Calculated properties

Crystal & Symmetry & Case & Functional & Remark & Result \\
\hline
Li$_{2}$WF$_{6}$ & No. 162 & P-31m order with 33% unlike pairs & r²SCAN & - & formation energy -2.27 eV per atom \\
stannite CZGeSe & - & at 1 GPa & r²SCAN & - & relative volume change -1.391 % \\
Nb2CoAl4 & Cm & no spin & HSEsol & doubtful: it includes the strain energy of another functional's geometry & relative energy (reference: run with ferromagnetic initial moments) 862.1 meV per Co atom \\
WSi$_{2}$ (tungsten silicide) & No. 62 & +1.6% biaxial strain in the (001) plane & HSE & - & D(E) averaged from about 0.4 eV below to about 0.4 eV above E$_{F}$ 0.066 states/eV per atom; E$_{strained}$ − E$_{unstrained}$ 10.16 meV atom⁻¹; mean biaxial stress (tension positive) 7.050 GPa \\
Hg3GeO4 & P1 & - & GGA-PBEsol & - & theoretical smallest direct gap 2.274 eV \\
NbCu$_{2}$ & No. 227 & - & r2SCAN+SOC & doubtful: the run may have ended in a false, metastable or unconverged electronic or spin state & magnetization M 0.00 μ_B/atom \\
Cu3AlS4 & I-42m & - & GGA-PBEsol & doubtful: the average over energy may be far from the value at the Fermi level itself, and can even change the other way & D(E) averaged from about 0.2 eV below to about 0.2 eV above E$_{F}$ 0.670 states/eV per atom \\
CoNi4Cu3 & P2/m & - & WC & - & D(E) averaged from about 0.2 eV below to about 0.2 eV above E$_{F}$ 1.120 states/eV per atom; spin polarization ratio near the Fermi energy -61.62 %; maximum local spin moment 1.719 μ_B \\
SnSe$_{2}$ (stannic selenide) & No. 166 & on the lattice of ZrSe2 & r2SCAN+D3(BJ) & - & single-crystal elastic constant C33 30.27 GPa; single-crystal elastic constant C44 6.90 GPa; Poisson's ratio (Hill) 0.265 \\
PdCo2PtSn2 & P3m1 & - & LDA & doubtful & mean atomic volume 14.8 Å^3/atom \\
Y$_{3}$ScGa$_{4}$O$_{12}$ & No. 6 & - & HSE & - & formation energy -2.83 eV per atom \\
C$_{20}$H$_{18}$N$_{4}$ & No. 2 & - & r2SCAN+D3(BJ) & - & formation energy -0.03 eV per atom \\
HfZr$_{2}$Pt$_{4}$Bi$_{4}$ & No. 39 & - & GGA-PBEsol & - & mean atomic volume 24.1 Å^3/atom \\
MnPdN$_{2}$ & No. 122 & on the lattice of MnNiN2 & optB86b-vdW & - & D(E) averaged from about 0.2 eV below to about 0.2 eV above E$_{F}$ 0.585 states/eV per atom \\
PbTa$_{7}$O$_{9}$ & No. 123 & - & HSEsol & - & single-crystal elastic constant C33 416.2 GPa; single-crystal elastic constant C44 92.92 GPa; Poisson's ratio (Hill) 0.270; polycrystalline longitudinal elastic wave velocity v$_{l}$ 5.862 km/s; polycrystalline transverse sound velocity 3.292 km/s; Debye characteristic temperature from elastic data 471.4 K \\
Co$_{2}$AlIn & No. 164 & - & r²SCAN & doubtful: the cells may be in different spin or electronic states, so their differences needn't come from the stated change & D(E) averaged from about 0.4 eV below to about 0.4 eV above E$_{F}$ 0.463 states/eV per atom; spin polarization ratio near the Fermi energy -7.55 %; maximum local spin moment 1.015 μ_B \\
Pb$_{2}$Se$_{3}$ & No. 166 & - & rVV10 & - & theoretical energy gap 0.00 eV \\
C$_{12}$H$_{8}$N$_{2}$Te$_{4}$ & No. 2 & - & MN12-SX & - & theoretical energy gap 0.00 eV \\
CsKTeSe & No. 156 & +1.2% uniaxial strain along [11-20] & HSE & - & theoretical energy gap 1.54 eV \\
orthorhombic magnesium silicon nitride & - & +0.8% uniaxial strain along [001] & PET-OMat-S (machine-learned potential) & - & mean atomic volume 10.9 Å^3/atom \\
Ni$_{3}$Sb & No. 194 & - & LDA+SOC & - & D(E) averaged from about 0.2 eV below to about 0.2 eV above E$_{F}$ 0.777 states/eV per atom \\
Fe$_{6}$Ga$_{2}$N & No. 225 & - & HSE & - & D(E) averaged from about 0.2 eV below to about 0.2 eV above E$_{F}$ 0.257 states/eV per atom; spin polarization ratio near the Fermi energy -17.39 %; maximum local spin moment 3.176 μ_B \\
TaCoNi$_{2}$Si$_{5}$ & No. 44 & - & LDA & doubtful: it includes the strain energy of another functional's geometry & formation energy -0.49 eV per atom \\
C$_{18}$H$_{15}$IF$_{3}$NO & No. 1 & - & LDA & doubtful: it includes the strain energy of another functional's geometry & formation energy -0.29 eV per atom \\